Simulation summary

Task: estimate the DFT (PBE) result for a (001) slab of anatase-type ZrO2 (16.2 Å thick).
Answer: theoretical band gap 3.1 eV
In the lab, bulk ZrO2 (phase not stated) shows a band gap of 5.8 eV (indirect).

Task: estimate the DFT (PBEsol) result for a (010) slab of ordered Ge0.5Si0.5O2 [#14] (6.6 Å thick).
Answer: theoretical band gap 2.7 eV

Q: What does hybrid DFT (HSE06) give for a (001) slab of rutile (TiO2) (4.4 Å thick)?
A: The theoretical band gap is 3.0 eV.
In experiments on bulk TiO2 (rutile, P42/mnm), the band gap is 3.0 eV (bulk).

Q: What does DFT (PBE) give for the (100) surface of Pb4SnSe5 [I4/mmm] (4.3 Å film)?
A: The theoretical band gap is 1.4 eV.